First-principles data

| compound | symmetry | case | method | C magnetic moment [μ_B] |
|---|---|---|---|---|
| cobalt | Fm-3m | C adatom on the (111) surface, C in a mid-terrace hcp site on unreconstructed vicinal (332), coordinated to 3 terrace Co, close-packed B-type steps (triangular microfacet), terrace width 11.3 Å, one C per 7.3 Å of step | RPBE on rescaled PBEsol geometries | 0.1 |